Computed values

We ran r2SCAN on Sn₂In₆Au (space group P-62m, #189) and found that its interband contribution to ε2 at 0.5 eV is 161, its interband contribution to ε2 at 0.75 eV is 102, its interband contribution to ε2 at 1 eV is 95, its interband contribution to ε2 at 1.25 eV is 59, its interband contribution to ε2 at 1.5 eV is 45 and its interband contribution to ε2 at 2 eV is 27. We ran r2SCAN on LaCu2InSn (space group P4/nmm) and found that its interband contribution to ε2 at 0.5 eV is 55, its interband contribution to ε2 at 0.75 eV is 29, its interband contribution to ε2 at 1 eV is 21, its interband contribution to ε2 at 1.25 eV is 15, its interband contribution to ε2 at 1.5 eV is 13 and its interband contribution to ε2 at 2 eV is 15. When GaPd₃Y₂Si₄ (space group P-4m2, #115) is calculated with r2SCAN, the interband contribution to ε2 at 3 eV is 14 and the interband contribution to ε2 at 5 eV is 7.9. When In₃Ni (space group Cmcm, #63) is calculated with r2SCAN, the interband contribution to ε2 at 0.5 eV is 53, the interband contribution to ε2 at 0.75 eV is 60, the interband contribution to ε2 at 1 eV is 65, the interband contribution to ε2 at 1.25 eV is 54, the interband contribution to ε2 at 1.5 eV is 40 and the interband contribution to ε2 at 2 eV is 30. We ran r2SCAN on InNi₄Sr (space group F-43m, #216) and found that its interband contribution to ε2 at 0.5 eV is 60, its interband contribution to ε2 at 0.75 eV is 67, its interband contribution to ε2 at 1 eV is 54, its interband contribution to ε2 at 1.25 eV is 41, its interband contribution to ε2 at 1.5 eV is 32 and its interband contribution to ε2 at 2 eV is 13. When In₂BaSb (space group P4mm, #99) is calculated with r2SCAN+rVV10, the interband contribution to ε2 at 3 eV is 23 and the interband contribution to ε2 at 5 eV is 4.9. We ran r2SCAN on Ru₃Ti₅ (space group P4/mmm, #123) and found that its interband contribution to ε2 at 3 eV is 24 and its interband contribution to ε2 at 5 eV is 12. When Ru₂La₅Sb (space group I4/mcm, #140) is calculated with r2SCAN, the interband contribution to ε2 at 3 eV is 17 and the interband contribution to ε2 at 5 eV is 6.5. We ran r2SCAN on La2GaSn2 (space group C2/m) and found that its interband contribution to ε2 at 3 eV is 16 and its interband contribution to ε2 at 5 eV is 8.5. When ZnAu₄Cu₅ (space group C2/m, #12) is calculated with r2SCAN, the interband contribution to ε2 at 3 eV is 7.9 and the interband contribution to ε2 at 5 eV is 4.8. When PdCuAg4 (space group C2/m) is calculated with r2SCAN, the interband contribution to ε2 at 0.5 eV is 16, the interband contribution to ε2 at 0.75 eV is 5.2, the interband contribution to ε2 at 1 eV is 2.9, the interband contribution to ε2 at 1.25 eV is 2.6, the interband contribution to ε2 at 1.5 eV is 4.9 and the interband contribution to ε2 at 2 eV is 8.2. When InBi₂O₆ (space group P321, #150) is calculated with r2SCAN, the interband contribution to ε2 at 0.5 eV is 1.4, the interband contribution to ε2 at 0.75 eV is 0.17, the interband contribution to ε2 at 1 eV is 0.08, the interband contribution to ε2 at 1.25 eV is 0.32, the interband contribution to ε2 at 1.5 eV is 1.7 and the interband contribution to ε2 at 2 eV is 4.5. When Zn₂RhGe (space group P6₃/mmc, #194) is calculated with r2SCAN, the interband contribution to ε2 at 0.5 eV is 24, the interband contribution to ε2 at 0.75 eV is 12, the interband contribution to ε2 at 1 eV is 8.0, the interband contribution to ε2 at 1.25 eV is 12, the interband contribution to ε2 at 1.5 eV is 13 and the interband contribution to ε2 at 2 eV is 15. We ran r2SCAN on ZnNiMg (space group Imma, #74) and found that its interband contribution to ε2 at 3 eV is 17 and its interband contribution to ε2 at 5 eV is 5.3. When Sn₄IrNi₂ (space group C2/m, #12) is calculated with r2SCAN, the interband contribution to ε2 at 3 eV is 16 and the interband contribution to ε2 at 5 eV is 10. We ran r2SCAN on InMg₃Ca₄ (space group R-3m, #166) and found that its interband contribution to ε2 at 0.5 eV is 49, its interband contribution to ε2 at 0.75 eV is 15, its interband contribution to ε2 at 1 eV is 8.3, its interband contribution to ε2 at 1.25 eV is 7.7, its interband contribution to ε2 at 1.5 eV is 14 and its interband contribution to ε2 at 2 eV is 14. When Al₂PdIrSr (space group P4/nmm, #129) is calculated with r2SCAN, the interband contribution to ε2 at 3 eV is 9.3 and the interband contribution to ε2 at 5 eV is 3.8. When UCsSeS (space group R3m, #160) is calculated with r2SCAN+rVV10, the interband contribution to ε2 at 0.5 eV is 8.7, the interband contribution to ε2 at 0.75 eV is 6.1, the interband contribution to ε2 at 1 eV is 3.5, the interband contribution to ε2 at 1.25 eV is 2.3, the interband contribution to ε2 at 1.5 eV is 2.7 and the interband contribution to ε2 at 2 eV is 1.1. When Cr3Si-type SnMo₃ is calculated with r2SCAN, the interband contribution to ε2 at 0.5 eV is 62, the interband contribution to ε2 at 0.75 eV is 43, the interband contribution to ε2 at 1 eV is 26, the interband contribution to ε2 at 1.25 eV is 22, the interband contribution to ε2 at 1.5 eV is 29 and the interband contribution to ε2 at 2 eV is 33. We ran r2SCAN on AgCu₂Y₂ (space group P4/mbm, #127) and found that its interband contribution to ε2 at 0.5 eV is 90, its interband contribution to ε2 at 0.75 eV is 45, its interband contribution to ε2 at 1 eV is 29, its interband contribution to ε2 at 1.25 eV is 24, its interband contribution to ε2 at 1.5 eV is 18 and its interband contribution to ε2 at 2 eV is 9.7. When SrAg2 (space group P6/mmm) is calculated with r2SCAN, the interband contribution to ε2 at 3 eV is 5.0 and the interband contribution to ε2 at 5 eV is 3.5. We ran r2SCAN on Ba3Rh4Ge4 (space group I-43m) and found that its interband contribution to ε2 at 3 eV is 10 and its interband contribution to ε2 at 5 eV is 6.6. When AlIn₃Au₂Ca₂ (space group Cm, #8) is calculated with r2SCAN, the interband contribution to ε2 at 0.5 eV is 38, the interband contribution to ε2 at 0.75 eV is 34, the interband contribution to ε2 at 1 eV is 26, the interband contribution to ε2 at 1.25 eV is 25, the interband contribution to ε2 at 1.5 eV is 26 and the interband contribution to ε2 at 2 eV is 22. We ran r2SCAN on Ir₇Sc₄Si₆ (space group Im-3m, #229) and found that its interband contribution to ε2 at 0.5 eV is 12, its interband contribution to ε2 at 0.75 eV is 6.8, its interband contribution to ε2 at 1 eV is 8.5, its interband contribution to ε2 at 1.25 eV is 13, its interband contribution to ε2 at 1.5 eV is 7.3 and its interband contribution to ε2 at 2 eV is 13.